## monoclinic NaRuO2 (C2/m)
r2SCAN results
quadrupole coupling size (Ru): 97.1 MHz
highest NQR line (Ru): 27.6 MHz
field gradient Vzz (O): -2.87 ×10²¹ V/m²
field gradient's asymmetry (O): 0.46
quadrupole coupling size (O): 1.78 MHz
highest NQR line (O): 0.513 MHz

## rhombohedral Mg2Co3Sb (R-3m)
r2SCAN results
quadrupole coupling size (Co): 29.7 MHz
highest NQR line (Co): 6.13 MHz
field gradient Vzz (Sb): -9.78 ×10²¹ V/m²
field gradient's asymmetry (Sb): 0.00
quadrupole coupling size (Sb): 128 MHz
highest NQR line (Sb): 38.5 MHz

## Ca2Pd3Ag (P63/mmc)
r2SCAN results
quadrupole coupling size (Pd): 166 MHz
highest NQR line (Pd): 49.6 MHz
field gradient Vzz (Ag): -11.5 ×10²¹ V/m²
field gradient's asymmetry (Ag): 0.00

## monoclinic NiZr2Se6 (C2/m)
r2SCAN+rVV10 results
quadrupole coupling size (Zr): 15.9 MHz
highest NQR line (Zr): 4.63 MHz